{"compound": "gas-phase oxidative addition Pt(CH3)2(cod) + SiH2Cl2 → Pt(SiH2Cl)(CH3)2(cod)Cl", "system": "cod: 1,5-cyclooctadiene", "method": "ωB97M-V//ωB97X-D3(BJ)", "remark": "this method missed its lab check on activation energies; part of the path wasn't followed, so the barrier may be higher", "298 K enthalpy of the transition structure on the singlet PES relative to infinitely separated reactants [kJ/mol]": 88.3}
{"compound": "gas-phase protolysis Mo((CH3)3CN)2Cl2 + N2H4 → Mo((CH3)3CN)2(NH2NH)Cl + HCl", "method": "PBE0-D3(BJ)//ωB97X-D3(BJ)", "remark": "the same calculation in ωB97M-V missed its lab check on activation energies", "singlet TS enthalpy at 298 K with respect to the isolated reactants (step 1 of 2) [kJ/mol]": -6.2}
{"compound": "the gas-phase ligand exchange MoCl5 + Al(N(CH3)2)3 → Mo(N(CH3)2)Cl4 + Al(N(CH3)2)2Cl", "method": "PW6B95-D3(BJ)//ωB97X-D3(BJ)", "remark": "not checked against measurements", "transition-state enthalpy at 298 K relative to the separated reactants, doublet path, step 2 of 2 [kJ/mol]": -131.1}
{"compound": "the gas-phase ligand exchange RhF6 + In(CH3)3 → Rh(CH3)F5 + In(CH3)2F", "method": "r2SCAN-D4//ωB97X-D3(BJ)", "remark": "not checked against measurements; DFT didn't confirm the whole path", "enthalpy of TS 2 of 2 at 298 K relative to the separated reactants, quartet surface [kJ/mol]": -225.9}